First-principles data

- Ru3Ir (P63/mmc, #194): DFT-r2SCAN bulk modulus 352 GPa